DFT results

We ran HSE06 on a pair made of substitutional carbon on the boron site and a boron vacancy in h-BN in No. 194 (at the measured lattice, charge 0, spin 1, about Cs symmetry, nucleus: B with 3 N at 1.39 to 1.47 Å, 3.95 Å from the atom with the most spin) (remark: not fully relaxed) and found that its quadrupole coupling eQVzz/h of ¹¹B is 3.38 MHz, its field-gradient asymmetry η is 0.19, its net spin on the atom (in its Voronoi cell) is -0.002 electrons, its net s spin on the atom (in its PAW sphere) is -0.002 electrons and its net p spin on the atom (in its PAW sphere) is -0.007 electrons.